LDA predicts that a neutral Mo vacancy in Mo3Ni2N in P4132 (24-atom cell) has a near-Fermi-level density of states (DOS, window half-width ≈ 0.4 eV) of 0.799 states/eV per atom.
LDA gives Mg2NiS3O in Amm2 a near-Fermi-level density of states (DOS, window half-width ≈ 0.4 eV) of 0.309 states/eV per atom and a mixing energy relative to Mg2NiO4 and Mg2NiS4 in the Cmmm structure of 89.46 meV atom⁻¹.
r²SCAN predicts that Y3ScSb3Te in Amm2 has a near-Fermi-level density of states (DOS, window half-width ≈ 0.4 eV) of 0.303 states/eV per atom and a mixing energy relative to Sc4Sb3Te and Y4Sb3Te in the Cmmm structure of 12.45 meV atom⁻¹.
optB86b-vdW predicts that Si at the Ge position in TiCu2Ge in P4/mmm (25% Si doping) has a near-Fermi-level density of states (DOS, window half-width ≈ 0.4 eV) of 0.577 states/eV per atom.
PBEsol gives Ta5Si3N in P63/mcm a near-Fermi-level density of states (DOS, window half-width ≈ 0.4 eV) of 0.366 states/eV per atom.
r2SCAN+D3(BJ)-ATM gives face-centered cubic Pd a near-Fermi-level density of states (DOS, window half-width ≈ 0.4 eV) of 1.736 states/eV per atom.
LAK gives neutral antisite Pt on the Nb sublattice (8-fold site) in Nb5Pt3O in P63/mcm (calculated in a cell of 36 atoms) a near-Fermi-level density of states (DOS, window half-width ≈ 0.4 eV) of 0.627 states/eV per atom.
MS-B86bl gives PdPt19Al12 in Cm a near-Fermi-level density of states (DOS, window half-width ≈ 0.4 eV) of 0.289 states/eV per atom.
r2SCAN+SOC gives Pb at the Al position in Ti4AlCN2 in P63/mmc (12.5% Pb doping) a near-Fermi-level density of states (DOS, window half-width ≈ 0.4 eV) of 0.381 states/eV per atom.
r²SCAN gives NbWCo3Ni3 in Amm2 a near-Fermi-level density of states (DOS, window half-width ≈ 0.4 eV) of 0.688 states/eV per atom.
r²SCAN gives Mg at the Mn position in MnPd5S in P4/mmm (1/4 substitution) a near-Fermi-level density of states (DOS, window half-width ≈ 0.4 eV) of 0.384 states/eV per atom, a spin polarization near EF of 9.08 %, a total magnetization of the cell of 14.97 μ_B and a largest atomic spin magnetic moment of 4.414 μ_B.
r²SCAN gives Ru2Si in Pnma a near-Fermi-level density of states (DOS, window half-width ≈ 0.4 eV) of 0.740 states/eV per atom.
LDA gives a neutral missing W atom (next to 6 Se) in NbW3S2Se6 in Imm2 (calculated in a cell of 24 atoms) a near-Fermi-level density of states (DOS, window half-width ≈ 0.4 eV) of 0.467 states/eV per atom.
AM05 gives a neutral H interstitial in trigonal BaSi2 in P-3m1 (27-atom cell) (remark: doubtful) a near-Fermi-level density of states (DOS, window half-width ≈ 0.4 eV) of 0.285 states/eV per atom.
PBEsol gives BaBi3 in C2/m a near-Fermi-level density of states (DOS, window half-width ≈ 0.4 eV) of 0.355 states/eV per atom.
r²SCAN gives Ti at the Ta position (site 3 of 3) in Ta5Mo3 in C2/m (1/15 substitution) a near-Fermi-level density of states (DOS, window half-width ≈ 0.4 eV) of 0.816 states/eV per atom.
r²SCAN gives Al substituting for Si in LaMo2Si2C in P4/mmm (1 in 8) a near-Fermi-level density of states (DOS, window half-width ≈ 0.4 eV) of 0.471 states/eV per atom.
HSEsol gives neutral interstitial O in PtBi2 in P-3m1 (calculated in a cell of 27 atoms) a near-Fermi-level density of states (DOS, window half-width ≈ 0.4 eV) of 0.428 states/eV per atom.
r²SCAN predicts that Au substituting for Zn (next to 8 Mg and 4 Zn) in Mg5Zn3 in C2/m (1 in 12) (remark: doubtful) has a near-Fermi-level density of states (DOS, window half-width ≈ 0.4 eV) of 0.289 states/eV per atom.
HISS predicts that WPt6Ni in P4/mmm has a near-Fermi-level density of states (DOS, window half-width ≈ 0.4 eV) of 0.386 states/eV per atom, a spin polarization near EF of -22.47 % and a largest atomic spin magnetic moment of 0.989 μ_B.
rMS-RPBEl predicts that BaCuSi in P4/nmm has a near-Fermi-level density of states (DOS, window half-width ≈ 0.4 eV) of 0.525 states/eV per atom.
mBEEF gives Ti4P3 in I-43d a near-Fermi-level density of states (DOS, window half-width ≈ 0.4 eV) of 0.677 states/eV per atom.
HSE06 gives Ag substituting for Ge (site 2 of 2) in ScGe2BiSe5 in P3m1 (1 in 8) a near-Fermi-level density of states (DOS, window half-width ≈ 0.4 eV) of 0.098 states/eV per atom.
LDA gives Si2GeC2 in Cm a near-Fermi-level density of states (DOS, window half-width ≈ 0.4 eV) of 0.088 states/eV per atom and a mixing energy relative to Ge3C2 and Si3C2 in the Imm2 structure of -42.16 meV atom⁻¹.